Computed values

[r2SCAN+rVV10] β-Si3N4(0001) (NH2: 6.0 nm⁻², NH: 6.0 nm⁻²), band of the rock of NH2 bonded to Si (one mode per cell) at the reacting site before the step N-H* + N-HfCl3* → (N)2HfCl2* + HCl (earlier: HfCl4 binds at N-H and loses Cl as HCl), A_cell = 1.5 nm² (remark: not checked against measurements; less sure, as it couples to atoms that were held): integrated IR absorption intensity per cell, polarised along the surface normal = 0.9 km/mol
[PBEsol] Q³ α-cristobalite SiO2(101) surface (4.9 SiOH nm⁻²), band of the skeletal bend at CH bonded to two C and Ru (mixed with the bend of CH bonded to two C and Ru; skeletal bend at Ru bonded to five C and two O; the higher in wavenumber of 2 such; one mode per cell) at the reacting site before the step O-Ru(C5H5)* + H2O → O-Ru(OH)* + CpH (earlier: RuCp2 binds at O-H and loses Cp as CpH), A_cell = 1.6 nm² (remark: not checked against measurements): integrated IR absorption intensity per cell, polarised along the surface normal = 2.5 km/mol